Simulation summary

(101)-oriented C16 Zr2Ni surface, thickness t = 6.1 Å / DFT (PBE) / mean nearest-neighbour distance: 2.618 angstrom / slab thickness between the outermost nuclei: 4.555 angstrom / min. internuclear distance: 2.561 angstrom
(11-20)-oriented ordered CdS0.5Se0.5 surface in P3m1, no. 156, thickness t = 6.4 Å / DFT (PBE) / mean nearest-neighbour distance: 2.546 angstrom / slab thickness between the outermost nuclei: 4.726 angstrom / min. internuclear distance: 2.480 angstrom
(010)-oriented TiWAl4 surface in Amm2, no. 38, thickness t = 3.8 Å / DFT (PBEsol) / mean nearest-neighbour distance: 2.648 angstrom / slab thickness between the outermost nuclei: 2.172 angstrom / min. internuclear distance: 2.486 angstrom
(101)-oriented CuAl2-type CrSb2 surface, thickness t = 10.8 Å / DFT (PBE) / mean nearest-neighbour distance: 2.753 angstrom / slab thickness between the outermost nuclei: 9.262 angstrom / min. internuclear distance: 2.713 angstrom
(100)-oriented ZrSnTe surface in P4/nmm, no. 129, thickness t = 8.2 Å / DFT (PBE) / mean nearest-neighbour distance: 2.942 angstrom / slab thickness between the outermost nuclei: 6.540 angstrom / min. internuclear distance: 2.877 angstrom
(001)-oriented bcc In surface, thickness t = 9.3 Å / DFT (PBEsol) / mean nearest-neighbour distance: 3.170 angstrom / slab thickness between the outermost nuclei: 7.075 angstrom / min. internuclear distance: 3.161 angstrom
ZrN in P63/mmc, (10-10) surface, 11.0 Å film / DFT (PBEsol) / mean nearest-neighbour distance: 2.239 angstrom / slab thickness between the outermost nuclei: 9.468 angstrom / min. internuclear distance: 2.168 angstrom
Na5ClBr4 in I4/mmm, (100) surface, 8.4 Å film / DFT (PBE) / mean nearest-neighbour distance: 2.861 angstrom / slab thickness between the outermost nuclei: 6.591 angstrom / min. internuclear distance: 2.745 angstrom
Sb2Te3 in Pnma, no. 62, two-dimensional crystal, 2-layer stack / PBE+D3(BJ) / mean nearest-neighbour distance: 2.906 angstrom / out-of-plane distance between the outermost atoms: 12.96 angstrom / average interlayer spacing: 6.897 angstrom
Ti2Te2P in R-3m, no. 166, two-dimensional crystal, 2-layer stack / PBE+D3(BJ) / mean nearest-neighbour distance: 2.575 angstrom / out-of-plane distance between the outermost atoms: 15.61 angstrom / average interlayer spacing: 9.312 angstrom
(101)-oriented Th2Al surface in I4/mcm, no. 140, thickness t = 9.0 Å / r2SCAN meta-GGA / mean nearest-neighbour distance: 3.061 angstrom / slab thickness between the outermost nuclei: 7.357 angstrom / min. internuclear distance: 2.838 angstrom
alpha-PbO2-type SnO2 in Pbcn, (001) surface, 10.5 Å film / DFT (PBEsol) / mean nearest-neighbour distance: 2.019 angstrom / slab thickness between the outermost nuclei: 9.738 angstrom / min. internuclear distance: 1.972 angstrom